DFT results

## M-phase (P21/c) HfO$_{2}$ (001) film with 6 layers of metal ions and vacuum on both sides, both surfaces substituted, each with 1 × (3 O → 2 N) per 26 Å²
HSE06 on r2SCAN+rVV10 geometries results
remark: not checked against measurements
surface energy (mean of both faces, relative to the crystal and free NH3 and H2O at 0 K): 4.6 J m-2
energy with respect to the bulk monoclinic (P21/c) phase and isolated NH$_{3}$ and H$_{2}$O molecules at 0 K: 1273.8 meV per cation
energy of the substituted film plus released H$_{2}$O minus that of the bare film plus consumed NH$_{3}$, per 3 O replaced by 2 N: 4.990 eV
vacuum-level difference ΔE$_{vac}$ between the two sides (absolute value): 0.00 eV
shift in bulk-based ionization potential from the bare-slab value (averaged over both surfaces): 0.31 eV

## isolated slab with 6 metal-atom layers built from bulk ferroelectric Pca21 ZrO$_{2}$ in the (010) orientation, polar axis along c, under +1.5% biaxial strain, clean surfaces
r2SCAN on r2SCAN+rVV10 geometries results
remark: not checked against measurements; it may have no barrier to the lower form; only metastable
surface energy (mean of both faces, relative to the equally strained crystal): 1.8 J m-2
ΔE vs. unstrained bulk m-phase (P21/c): 574.9 meV per cation
vacuum-level difference ΔE$_{vac}$ between the two sides (absolute value): 0.00 eV

## freestanding (101)-oriented tetragonal Hf$_{0.5}$Zr$_{0.5}$O$_{2}$ (P42/nmc) thin film with a thickness of 2 cation layers, cations ordered in alternating Hf and Zr planes, 4 H$_{2}$O added to each face of the 45 Å² surface cell, Miller indices for a 3.6 × 3.6 × 5.2 Å cell
one-shot HSE06 on r2SCAN+rVV10 orbitals and geometries results
remark: the same calculation in r2SCAN+rVV10 missed its lab check
surface energy (mean of both faces, relative to the crystal and free H2O at 0 K): -0.2 J m-2
average adsorption energy E$_{ads}$ per H$_{2}$O molecule, referenced to the clean slab (negative if favourable): -0.940 eV

## 6-cation-layer free-standing (0001) slab of hexagonal wurtzite GaN (P63mc), 2×2 slab model with a 35 Å² cross section, F⁻/H⁺ added to the positive/negative side, 3 per side
LDA on r2SCAN+rVV10 geometries results
remark: not checked against measurements
surface energy (mean of both faces, relative to the crystal and free HF at 0 K): 0.1 J m-2
energy relative to bulk wurtzite (P63mc) and isolated HF at 0 K: 23.0 meV per cation
ΔE$_{rxn}$ per pair of charges added to the faces (clean-slab reference, HF consumed, exothermic if negative): -4.527 eV